DFT results

rev-vdW-DF2 predicts that the surface reaction Si2H6* → SiH3SiH2* + H* on the silicon-terminated (111) face of C54-phase TiSi2 at an initial N(CH3)2 coverage of 3.7 per nm² (slab cell with a surface area of 1.36 nm²) (remark: not checked against measurements; an adsorbed state may be short-lived; it may split as it lands) has a ΔE of reaction with adsorbates at infinite separation of -0.35 eV.
ωB97M-V//r2SCAN+rVV10 predicts that the ligand transfer F* + AlCl(CH3)2 → Cl* + AlF(CH3)2, which hands Cl to a top Hf atom (originally bonded to 5 F and 3 O; already with 1 Cl in place of as many F) on fluorine-terminated m-HfO2(-111) with a F surface density of 18.3 nm⁻² (1.31 nm² slab cell) (remark: not checked against measurements; the ligand ends on another atom; the starting surface has a lower form; the surface is metastable, as it has a lower form) has a net reaction energy including product desorption, relative to the separated reactants of 0.09 eV and a reaction energy of the product desorption step of 1.01 eV.
rev-vdW-DF2 gives HCOOH(ads) → HCOO(ads) + H(ads) on the Ni(111) surface (remark: not checked against measurements) a ΔE of reaction with adsorbates at infinite separation of -0.71 eV.
optB88-vdW//rev-vdW-DF2 predicts that the CH2C(C)CC(CH)CH2 + O → CH2C(C)CC(CH)CH + OH reaction with all species adsorbed on Ru(10-15) (remark: not checked against measurements) has a ΔE of reaction with adsorbates at infinite separation of 0.90 eV.
optB88-vdW//r2SCAN+rVV10 gives the reaction Ru(PhEt)(Et-chd) → Ru(PhEt)* + Et-chd (Ru(PhEt)(Et-chd) = (1-ethyl-1,4-cyclohexadiene)(ethylbenzene)ruthenium) at a full inhibitor layer of butylphosphonic acid (bound by BuPO3H2 + OH* → PC4H10O3* + H2O; 3.4 per nm²), less one molecule per cell, on amorphous SiO2 with 4.1 OH/nm² (in-plane cell area 1.45 nm²) (remark: not checked against measurements; one patch of a glass that a learned potential made; the separated products may be too high; the slab has a lower form) an energy of the separated products relative to the separated reactants of 1.93 eV.
rev-vdW-DF2 gives CuF* → Cu* + F* on Cu(111) (remark: this method puts whole depositions too far uphill) a ΔE of reaction with adsorbates at infinite separation of 0.03 eV.
r2SCAN+rVV10//rev-vdW-DF2 gives SiC* dissociation to C* and Si* on the Al/Ni termination of NiAl(110) (remark: not checked against measurements) a ΔE of reaction with adsorbates at infinite separation of -0.15 eV.
r2SCAN+rVV10 gives the reaction [C6H4N3]* + Mo(CO)6 → [C6H4N3]Mo(CO)5* + CO at a full inhibitor layer of benzotriazole (bound by benzotriazole + OH* → C6H4N3* + H2O; 3.6 per nm²), less one molecule per cell, on amorphous Al2O3 with 7.2 OH/nm² (in-plane cell area 1.11 nm²) (remark: not checked against measurements; one patch of a glass that a learned potential made; the slab has a lower form) a reaction energy with the products still adsorbed, referenced to the separated reactants of -0.18 eV and an energy of the separated products relative to the separated reactants of 0.00 eV.
optB88-vdW//r2SCAN+rVV10 predicts that the reaction O-H* + Hf(NMe2)4 → O-Hf(NMe2)3* + HNMe2 (Hf(NMe2)4 = tetrakis(dimethylamido)hafnium) at a full inhibitor layer of aniline (bound by aniline + OH* → C6H6N* + H2O; 2.7 per nm²), less one molecule per cell, on a-MoO3 with 4.1 OH/nm² (Mo native oxide model) (in-plane cell area 1.46 nm²) (remark: not checked against measurements; one patch of a glass that a learned potential made) has a reaction energy with the products still adsorbed, referenced to the separated reactants of -3.13 eV and an energy of the separated products relative to the separated reactants of -2.19 eV.
optB88-vdW//rev-vdW-DF2 predicts that the breakup of surface-bound Al(N(CH3)2)Br2 into surface-bound Al(N(CH3)2)Br and one Br adatom on aluminum-terminated gamma-TiAl(110) (remark: this method puts whole depositions too far uphill) has a ΔE of reaction with adsorbates at infinite separation of 0.12 eV.
r2SCAN+rVV10//rev-vdW-DF2 gives the cyclo[CH(SiH2)CHCHCHCH](a) → Cp(a) + SiH2(a) step on a TaSi2(10-12) slab with Si termination (remark: not checked against measurements) a ΔE of reaction with adsorbates at infinite separation of 0.40 eV.
RPBE//rev-vdW-DF2 gives CHOH_ad → COH_ad + H_ad on IrSi (011) (Si-terminated, axes b < a < c) (remark: not checked against measurements) a ΔE of reaction with adsorbates at infinite separation of 0.16 eV.
optB88-vdW//r2SCAN+rVV10 predicts that the reaction H2 → H* + H* on Ru(0001) surface covered by disordered RuO2 with 3.8 OH/nm² (Ru native-oxide model) (in-plane cell area 1.57 nm²) (remark: not checked against measurements; its electronic state is in doubt; one patch of a glass that a learned potential made) has a reaction energy with the products still adsorbed, referenced to the separated reactants of -0.48 eV.
r2SCAN on r2SCAN+rVV10 geometries predicts that the reaction Si-C + H2O → Si-OH + H-C of one molecule with one Si-C bond in amorphous SiBCN with 8% H (modelled as Si28B24N54C8H10) (at one 1.93 Å bond picked for a low transition state, with the attacked Si bonded to 3 N and 1 C, and the leaving C to 2 B and 2 Si at angles of 95°, 112° and 129° to the bond) (remark: the same calculation in r2SCAN+rVV10 missed its lab check on reaction energies; the glass is a bond-switching model; this glass's gap and easiest reactions may be those of defects) has an energy of the product minus that of the free molecule plus the empty glass of -1.14 eV.
r2SCAN+rVV10//rev-vdW-DF2 predicts that the reaction AlH(CH3)2* → AlH(CH3)* + CH3* on Al-terminated θ-CuAl2(001) precovered with 21.9 Cu per nm² (1.46 nm² cell) (remark: this method puts whole depositions too far uphill; the surface itself rearranges; the layer rearranges into a lower form than its reference; it may split as it lands; a bond is so stretched that an adsorbate may be little more than its pieces; an adsorbed state may be short-lived; the layer has a lower arrangement that the search missed; the layer is metastable) has a ΔE of reaction with adsorbates at infinite separation of 0.07 eV.
optB88-vdW//rev-vdW-DF2 predicts that the reaction Mo(PhEt)* → Mo(cyclo[C(CHCH3)CHCHCHCHCH])* + H* on Mo(110) (PhEt: ethylbenzene) (remark: this method puts whole depositions too far uphill) has a ΔE of reaction with adsorbates at infinite separation of -0.40 eV.
rev-vdW-DF2 predicts that the reaction Ir(CH2CHCHCH2)* + O* → Ir* + CH2CHCHCH2O* on Ir(211) (remark: this method puts whole depositions too far uphill) has a ΔE of reaction with adsorbates at infinite separation of 0.76 eV.
HSE06-D3(BJ)//r2SCAN+rVV10 predicts that the reaction SiH3* + H* → SiH2* + H2(g) (elimination from an adsorbed fragment; the group's H leaves with the other site's H) at the two atoms of one dimer (Ge-SiH3 and Ge-H) on H-terminated Ge(001)-(2×1) except at the reaction site (in-plane supercell area 2.56 nm²) (remark: not checked against measurements; the path's product lies well above the lowest) has a ΔE_rxn (adsorbed products, before desorption) of 2.33 eV.
RPBE//rev-vdW-DF2 gives surface decomposition of CH2NH2* to CHNH2* + H* on the Al termination of Al3Ta(110) (remark: not checked against measurements) a ΔE of reaction with adsorbates at infinite separation of 1.28 eV.
r2SCAN+rVV10 gives the reaction RuO4 → RuO3* + O* (dissociative adsorption) on bare Pt(111) facet (in-plane supercell area 1.07 nm²) (remark: not checked against measurements; its electronic state is in doubt) an E_rxn (product vs. separated reactants) of -2.40 eV and a ΔE_rxn from the separated reactants to the product, at the most favourable site found of -2.68 eV.
r2SCAN+rVV10//rev-vdW-DF2 predicts that CH3NH2(ads) → CH2NH2(ads) + H(ads) on the Co(0001) surface (remark: not checked against measurements) has a ΔE of reaction with adsorbates at infinite separation of 0.06 eV.
RPBE//r2SCAN+rVV10 gives the etch step (*O)2(*SiH)SiH + H(g) → (*O)(*SiH)SiH• + *OH (H• breaking the Si-O back bond, from the O side; O inserted in two of its back bonds) on Si(100)-(2×1):H with one H per dimer atom (A_cell = 1.18 nm²) (remark: not checked against measurements) an energy of reaction (infinitely separated reactants to product) of -0.14 eV.
optB88-vdW//rev-vdW-DF2 predicts that CH2CHCHCH2(ads) → CH2CHCCH2(ads) + H(ads) on the Rh(211) surface (remark: not checked against measurements) has a ΔE of reaction with adsorbates at infinite separation of 0.56 eV.
r2SCAN+rVV10//rev-vdW-DF2 gives H loss from SiH3N(C(CH3)(NCH3))(CH3)* to give SiH2N(C(CH3)(NCH3))(CH3)* + H* on the Ru/Si-terminated (110) facet of RuSi (CsCl prototype) (remark: not checked against measurements) a ΔE of reaction with adsorbates at infinite separation of -0.18 eV.
rev-vdW-DF2 predicts that SiH3F(ads) → SiH2F(ads) + H(ads) on Ni-terminated δ-Ni2Si(100) (axes b < a < c) (remark: not checked against measurements) has a ΔE of reaction with adsorbates at infinite separation of -0.37 eV.
optB88-vdW//rev-vdW-DF2 gives the reaction SiF3N(CH3)2* → SiF2N(CH3)2* + F* on Si-terminated PtSi(011) (axes b < a < c) (remark: not checked against measurements) a ΔE of reaction with adsorbates at infinite separation of -1.11 eV.
r2SCAN+rVV10 predicts that the reaction O-H* + O-Zr(NMe2)3* → (O)2Zr(NMe2)2* + HNMe2 (later ligand exchange; following O-H* + Zr(NMe2)4 → O-Zr(NMe2)3* + HNMe2; the grafted Zr is bonded to one O and one OH of the surface) on amorphous InGaZnO4 with 6.9 OH/nm² (in-plane supercell area 1.16 nm²) (remark: not checked against measurements; may be largely strain; one patch of a glass that a learned potential made; other bonds change too) has a reaction energy with products at infinite separation of 0.13 eV, a ΔE_rxn (adsorbed products, before desorption) of -0.72 eV and an E_des (product) of 0.85 eV.
optB88-vdW//rev-vdW-DF2 gives the reaction WBr* → W* + Br* on Si-terminated tetragonal WSi2(112) (remark: this method puts whole depositions too far uphill) a ΔE of reaction with adsorbates at infinite separation of 0.98 eV.
r2SCAN+rVV10//rev-vdW-DF2 gives the reaction Al(CH3)2* → Al(CH3)* + CH3* on Al/Rh-terminated RhAl(110) (remark: this method puts whole depositions too far uphill) a ΔE of reaction with adsorbates at infinite separation of -0.35 eV.
RPBE//r2SCAN+rVV10 predicts that the etch step (*N)Si(OH)3 + H2O(g) → *NH + Si(OH)4(g) (H2O breaking the last Si-N back bond; once the site has reacted with 2 H2O) on amorphous Si3N4 surface terminated with 4.3 NH2 and 4.3 NH per nm² (at the Si atom initially coordinated to three O at 1.62, 1.64 and 1.64 Å and one N at 1.75 Å, breaking the 1.75 Å bond, 1.16 nm² supercell) (remark: not checked against measurements; its edge-sharing tetrahedra may be unusually reactive; one patch of a glass that a learned potential made; one site of one small amorphous model; the surface is metastable, as it has a lower form) has an energy of the separated products relative to the separated reactants of -0.84 eV, a reaction energy from separated reactants to adsorbed products of -0.83 eV and an energy required to desorb the volatile reaction product of -0.01 eV.
r2SCAN+rVV10 gives the reaction Si-Si + H2 → Si-H + H-Si of one molecule with one Si-Si bond in amorphous H12Si108 (a-Si:H, 10 at.% H) (at one 2.43 Å bond picked for a low product, with the attacked Si bonded to 4 Si, and the leaving Si to 4 Si at angles of 62°, 91° and 119° to the bond) (remark: this method missed its lab check on reaction energies; a learned potential made the glass; some cells of the glass have a lower form) an energy of the product minus that of the free molecule plus the empty glass of -1.30 eV.
r2SCAN+rVV10//rev-vdW-DF2 gives the reaction SiI* → I* + Si* on Ni/Si-terminated NiSi(010) (axes b < a < c) (remark: not checked against measurements) a ΔE of reaction with adsorbates at infinite separation of -0.25 eV.